Computed values

| Compound | Space group | System | Method | Result |
|---|---|---|---|---|
| intermetallic V5RhIr4 | P4/mmm | 193Ir Mössbauer effect | DFT (r2SCAN) | mean isomer shift δ with respect to metallic iridium 1.33 mm/s |
| Ca2NiTa2O8 (calcium nickel tantalum oxide) | C2/c | - | r2SCAN+U shifted to the HSE06 gap | refractive index n (λ → ∞) 2.01; electronic part of the relative permittivity (εel) 4.06; refractive index at 589 nm 2.05; static electronic birefringence 0.045; Δn(589 nm) 0.046; Abbe number 38 |